Crystal  Case  Theory  Remark  log10 of the uptake selectivity for W(110) over Si3N4 (ratio of rates) at 150 °C  log10 of the uptake selectivity for W(110) over Si3N4 (ratio of rates) at 250 °C  log10 of the uptake selectivity for W(110) over Si3N4 (ratio of rates) at 350 °C
W(110) (bare) against a-Si3N4 terminated by NH2 at 4.3 per nm² and NH at 4.3 per nm²  initial uptake of tricarbonyl(cycloheptatriene)molybdenum after the inhibitor (dimethylamino)trimethylsilane (100 Pa; a full layer wherever it stays), precursor at 10 Pa  transition-state theory on rev-vdW-DF2//r²SCAN+rVV10 (no better than guessing on published processes)  this method missed its lab check on sticking probabilities; first steps on ideal surfaces, not a film's selectivity; one patch of a glass that a learned potential made; the slab has a lower form; this approach missed its lab check on selectivity; uptake on W(110) is rough  -2.7  -2.8  -2.8